DFT results

Compound, Symmetry, Functional, Remark, Result
cubic Co2Al3Si, Fd-3m, r²SCAN, -, elastic shear modulus 107 GPa; Young's modulus (Y) 264 GPa; Poisson's ratio 0.23; ρ 5.04 g/cm³; incompressibility K 165 GPa; elastic anisotropy (universal index) 0.02
Ba2Au2SnP, P-6m2, r²SCAN, -, Ba 5d partial density of states at the Fermi level per eV per Ba atom 0.37; Au 5d partial density of states at the Fermi level per eV per Au atom 0.13; Sn 5s partial density of states at the Fermi level per eV per Sn atom 0.025; Sn 5p partial density of states at the Fermi level per eV per Sn atom 1.63; P 3p partial density of states at the Fermi level per eV per P atom 0.080
hexagonal Mg3In, P6_3/mmc, r²SCAN, -, "abs. cross section per particle volume (small sphere in water, 400–700 nm) 6.0 μm²/μm³; abs. cross section per particle volume (small sphere in water, 700–1350 nm) 1.8 μm²/μm³"
orthorhombic ErCuS2, Pnma, HSE06, 4f levels left out, computed direct gap Eg^dir 2.73 eV